Calculated properties

* gas-phase dissociation AlMe2(NCO)⁻ → AlMe2 + NCO⁻: ωB97M-V//ωB97X-D3(BJ) (remark: not checked against measurements) D(0 K) 2.31 eV
* (0001)-oriented wurtzite Al0.86Sc0.14N between shorted (111)-oriented molybdenum electrodes, film thickness: 8 cation planes, alloy order: zigzag minority-cation chains, electrodes: bcc Mo strained to the film, interfaces: abrupt, single domain: LDA on r2SCAN+rVV10 geometries (remark: the same calculation in r2SCAN+rVV10 missed its lab check; the electrode is strained by up to 5.8%; includes any change in the interface's bonding) change in electron Schottky barrier height on polarization reversal (P away from minus toward the electrode) 0.25 eV
* bare RuAl (110) substrate, Cl atom (bonded to Ti, and to Ru of the surface; one of 4 alike) of intact adsorbed TiCl4, adsorbed at an areal density of 1.00/nm²: r2SCAN ΔSCF on r2SCAN+rVV10 geometries (remark: not checked against measurements; partly dissociated, with a bond stretched by over 18%; at best metastable, as a reacted form is lower) ΔE_B(Cl 2p3/2) relative to Ti-bonded Cl in TiCl4 gas with the surface's pre-adsorption work function added -2.81 eV, Cl 2p3/2 CLS in the initial-state approximation, relative to Cl bonded to Ti in gas-phase TiCl4, after addition of the adsorbate-free slab's work function -0.45 eV, final-state term of ΔBE(Cl 2p3/2) vs. Cl bonded to Ti in gas-phase TiCl4, after adding the work function Φ of the adsorbate-free surface -2.36 eV
* gas-phase dissociation AlMe(NHMe)⁺ → AlMe + NHMe⁺ (rearranged): ωB97M-V//ωB97X-D3(BJ) (remark: not checked against measurements) D(0 K) 2.28 eV
* orthorhombic lanthanum ditelluride (LaTe2) (Pma2, No. 28), r²SCAN geometry, b < a < c setting: LAK + Boltzmann transport with a constant mean free path (remark: the same calculation in r2SCAN missed its lab check; without dispersion, so weakly bound layers or chains may lie too far apart; its Fermi surface is small, so slight doping could change this greatly; so anisotropic that a polycrystal's value can lie far from the mean) ordinary low-field Hall coefficient R_H for B ∥ a at 295 K (negative for electrons) -1390 ×10⁻¹⁰ m³/C, weak-field ordinary Hall coefficient at 295 K with the magnetic field along the b axis -764 ×10⁻¹⁰ m³/C, initial slope dρ_H/dB of the ordinary Hall resistivity at 295 K for B ∥ c (negative if electron-like) 563 ×10⁻¹⁰ m³/C, direction-averaged ordinary low-field Hall coefficient R_H at 295 K (negative for electrons) -529 ×10⁻¹⁰ m³/C
* Co (P63/mmc), randomly placed P atoms on Co sites, 12.0 per 100 lattice sites, begun with parallel moments, atoms at rest, averaged over directions: LDA + Kubo-Greenwood on PBEsol geometries (remark: not checked against measurements) single-spin-channel residual resistivity ρ_0 (spin parallel to the initial magnetisation) 110 μΩ·cm, spin-resolved residual resistivity for spin opposite to the starting magnetization 210 μΩ·cm
* amorphous Si3N4 with surface densities of 4.3 NH2 and 4.3 NH per nm², methylsilane adsorbed, 1.16 nm² of surface per supercell: r2SCAN+rVV10 (remark: not checked against measurements; one patch of a glass that a learned potential made; the slab has a lower form) adsorption energy of the intact molecule, negative when bound -0.40 eV
* L12 LuPt3 (Pm-3m), r2SCAN structure: LAK + Boltzmann transport with a constant mean free path (remark: the same calculation in r2SCAN missed its lab check) single-band carrier concentration at 295 K from the absolute value of the mean R_H 1.90 ×10²² cm⁻³, Hall mobility per nanometre of carrier mean free path (T = 295 K) 3.17 cm²/Vs
* wurtzite AlN doped with 50% Sc on the cation sites, (0001) film, -3% biaxial strain, Al24Sc24N48 SQS cell, homogeneous polarization switching via the h-BN-like structure: r²SCAN (remark: not checked against measurements) polarization switching barrier 284.7 meV per formula unit, total energy change on polarization reversal with the dopant configuration frozen 2.4 meV per formula unit
* SnCl4 + SiH4 → Sn(SiH3)Cl3 + HCl (silylation, gas phase): ωB97X-D3(BJ) entropy change of the reaction at 298 K and 1 bar 21.1 J/(mol K), ΔZPE_rxn -2.3 kJ/mol
* amorphous In-Ga-Zn oxide (In:Ga:Zn = 1:2:1), O atom (bonded to 3 Ga at 1.83 to 1.95 Å), defect-free, quenched sample 3: HSE06 on r2SCAN geometries (remark: such values missed their lab check; a learned potential made the glass) NQCC C_Q for ¹⁷O 7.08 MHz
* unsupported 6-cation-layer (001) slab cleaved from ferroelectric o-ZrO2 (Pca21), germanium substituted for zirconium in the surface cation layer on the negative polar side, 1 per 53 Å² (1×2) cell, each cell with 2 OH⁻ added on the positive side and 2 H⁺ on the negative, polar axis along c: r2SCAN+rVV10 (remark: this method missed its lab check) segregation energy from the film's middle (negative if favorable) -1.313 eV per Ge
* zinc blende gallium phosphide (F-43m, No. 216), titanium-on-gallium substitution: DD-RSH-CAM (remark: this method missed its lab check) maximum stable charge state 1 e, lowest stable charge state -1 e
* rhombohedral indium gallium zinc oxide (ZnInGaO4) (R3m, No. 160), gold-on-gallium substitution, ordered structure, neutral charge state, defect concentration 1×10²⁰ cm⁻³: PBEsol (partly with r2SCAN force constants) + T-matrix and Boltzmann transport (remark: the same calculation in r2SCAN missed its lab check; the real, disordered material conducts heat much less well) in-plane (⊥ c) lattice thermal conductivity at room temperature 17.2 W m⁻¹ K⁻¹, c-axis lattice thermal conductivity κ_L at room temperature 13.7 W m⁻¹ K⁻¹
* rock salt magnesium oxide, copper interstitial defect, each chemical potential set to the energy per atom of the pure element: r2SCAN with HSE06 band edges (remark: a lower state may be missing; not checked against measurements) ΔH_f (E_F = E_VBM + E_g/2) 6.90 eV, favoured charge state with the Fermi energy at the middle of the band gap 1 e
* hydrogenated amorphous silicon carbon nitride (SiCN:H) with 39 at.% H (model composition Si36N22C28H54), reaction Si-N + HCl → Si-Cl + H-N of one molecule with one Si-N bond, at one 1.79 Å bond picked for a low product and as typical, with the attacked Si bonded to 4 N, and the leaving N to 3 Si at angles of 112° and 127° to the bond: r2SCAN+rVV10 (remark: the glass is a bond-switching model) ZPVE contribution to the reactant-complex energy (w.r.t. the infinitely separated molecule and glass) 0.02 eV, ZPE correction to the reaction energy (from the gas-phase molecule and pristine glass) 0.16 eV